MgHgGe2P4 (I-4) | GGA-PBEsol | formation energy -0.15 eV/atom
ordered Rb$_{0.75}$Li$_{0.25}$I$_{2}$ (Cm) | rev-vdW-DF2 (remark: doubtful: it includes the strain energy of another functional's geometry) | formation energy -1.22 eV/atom
Al$_{2}$As$_{3}$In$_{2}$P (Cm) | r²SCAN | formation energy -0.51 eV/atom
GaTiZr$_{4}$ (P4/mmm) | GGA-PBEsol | formation energy -0.16 eV/atom
NbPt$_{2}$ (Fd$\bar{3}$m) | r²SCAN | formation energy -0.32 eV/atom
AgCaGe$_{2}$Si (I4mm) | MS0 (remark: doubtful: it includes the strain energy of another functional's geometry) | formation energy -0.19 eV/atom
C$_{4}$MoNb$_{2}$Ta (Pmm2) | HSE06 | formation energy -0.49 eV/atom
AuCu$_{3}$Zn$_{4}$ (P4/mmm) | MS-B86bl (remark: doubtful: it includes the strain energy of another functional's geometry) | formation energy -0.13 eV/atom
AlB$_{4}$Cr$_{4}$In (C2/m) | GGA-PBEsol | formation energy -0.32 eV/atom
CScSnZr (P6$_{3}$mc) | r²SCAN | formation energy -0.89 eV/atom
GeLa$_{3}$ (Pm$\bar{3}$m) | GGA-PBEsol | formation energy -0.43 eV/atom
CoFe3Cu (P2/m) | GGA-PBEsol | formation energy 0.12 eV/atom
Al$_{3}$Sc$_{2}$ (P4/m) | GGA-PBEsol | formation energy -0.44 eV/atom
K2CuI (Cmcm) | GGA-PBEsol | formation energy -0.56 eV/atom
GaIn$_{2}$P$_{2}$Sb (Cm) | GGA-PBEsol | formation energy -0.17 eV/atom
KHSe (I4mm) | TM (remark: doubtful: it includes the strain energy of another functional's geometry) | formation energy -0.67 eV/atom [experiment: KHSe (R-3m): formation enthalpy = -35.9 kcal/mol, or -0.519 eV/atom (298 K)]